Computed values

Formula & Symmetry & System & Theory & Remark & Result \\
\hline
(011)-oriented MnP-type palladium monosilicide surface & Pnma, #62 & - & r2SCAN meta-GGA & on (011), with the saddle 0.22 eV below the gas & barrier to splitting gaseous H2S in r2SCAN 0.00 eV \\
(111)-oriented cubic nickel disilicide surface & Fm-3m, #225 & - & r2SCAN meta-GGA & on (111), nearest to Si & barrier to splitting gaseous H2S in r2SCAN 0.12 eV; barrier to splitting adsorbed H2S in r2SCAN 0.22 eV; transition-state energy for splitting H2S in r2SCAN 0.12 eV \\
(001)-oriented tetragonal HgPt6Mg5 surface & P4/mmm, #123 & - & r2SCAN meta-GGA & on (001), next to Hg & barrier to splitting gaseous H2S in r2SCAN 0.19 eV; barrier to splitting adsorbed H2S in r2SCAN 0.45 eV; transition-state energy for splitting H2S in r2SCAN 0.19 eV; energy of H2S's fragments side by side in r2SCAN -0.02 eV \\
(001)-oriented tetragonal Pd5TaTe surface & P4/mmm, #123 & - & r2SCAN meta-GGA & on (001), next to Pd & barrier to splitting gaseous H2S in r2SCAN 0.49 eV; barrier to splitting adsorbed H2S in r2SCAN 0.65 eV; transition-state energy for splitting H2S in r2SCAN 0.49 eV; energy of H2S's fragments side by side in r2SCAN 0.23 eV \\
(0001)-oriented trigonal Ni5As4S2 surface & P-3m1, #164 & - & r2SCAN meta-GGA & on (0001), next to S & barrier to splitting gaseous H2S in r2SCAN 0.73 eV; barrier to splitting adsorbed H2S in r2SCAN 0.83 eV; transition-state energy for splitting H2S in r2SCAN 0.73 eV; energy of H2S's fragments side by side in r2SCAN 0.43 eV \\
(0001)-oriented trigonal Pt3AsTe5 surface & P31m, #157 & - & r2SCAN meta-GGA & on the AsTe2 side of (0001), S next to Te, H to As & barrier to splitting gaseous H2S in r2SCAN 0.65 eV; barrier to splitting adsorbed H2S in r2SCAN 0.75 eV; transition-state energy for splitting H2S in r2SCAN 0.65 eV; energy of H2S's fragments side by side in r2SCAN 0.48 eV \\
(001)-oriented orthorhombic Pd7Nb3Te2 surface & Immm, #71 & - & r2SCAN meta-GGA & on (001), nearest to Te & barrier to splitting gaseous H2S in r2SCAN 2.06 eV; barrier to splitting adsorbed H2S in r2SCAN 2.15 eV; transition-state energy for splitting H2S in r2SCAN 2.06 eV \\
(001)-oriented tetragonal PbNi surface & P4/nmm, #129 & - & r2SCAN meta-GGA & on (001), next to Pb & barrier to splitting gaseous H2S in r2SCAN 1.19 eV; barrier to splitting adsorbed H2S in r2SCAN 1.28 eV; transition-state energy for splitting H2S in r2SCAN 1.19 eV; energy of H2S's fragments side by side in r2SCAN 0.91 eV \\
breithauptite (nickel antimonide) & - & (20-21) slab & r2SCAN meta-GGA & on (20−21), next to Ni & barrier to splitting gaseous H2S in r2SCAN 0.13 eV; barrier to splitting adsorbed H2S in r2SCAN 0.56 eV; transition-state energy for splitting H2S in r2SCAN 0.13 eV \\
(001)-oriented triclinic Pt10As3Te17 surface & P-1, #2 & - & r2SCAN meta-GGA & on the As3Te7 side of (001), next to As & barrier to splitting gaseous H2S in r2SCAN 0.27 eV; barrier to splitting adsorbed H2S in r2SCAN 0.41 eV; transition-state energy for splitting H2S in r2SCAN 0.27 eV; energy of H2S's fragments side by side in r2SCAN -0.51 eV \\
(111)-oriented L12 PbPt3 surface & Pm-3m, #221 & - & the study of a molecule's splitting in DFT (r2SCAN, on a path from the gas that only a learned potential relaxed) & on (111) & barrier to splitting gaseous H2S in r2SCAN 0.00 eV \\
(0001)-oriented hexagonal NiCo3 surface & P63/mmc, #194 & - & the study of a molecule's splitting in DFT (r2SCAN, on a path from the gas that only a learned potential relaxed) & on (0001) & barrier to splitting gaseous H2S in r2SCAN 0.00 eV \\